Calculations on wz-GaN containing compensating V_cation (2.08% of cation sites) and V_N (2.08% of N sites) (relaxed lattice, Ga47N47 simulation cell, single ferroelectric domain) with r2SCAN+rVV10 (remark: not checked against measurements) yield a piezoelectric constant e33 of 0.76 C/m², a piezoelectric constant e31 of -0.49 C/m², a piezoelectric constant e15 of -0.31 C/m² and a piezoelectric constant e31,f of a clamped film of -0.68 C/m². With LDA, we obtain for wurtzite-structure ZnO with 50% of its cation sites occupied by Mg ((0001) film, -3% biaxial strain, one Zn24Mg24O48 SQS, single-domain) (remark: not checked against measurements) a piezoelectric constant e33 of 1.10 C/m², a piezoelectric constant e31 of -0.77 C/m², a piezoelectric constant e15 of -0.64 C/m² and a piezoelectric constant e31,f of a clamped film of -1.27 C/m².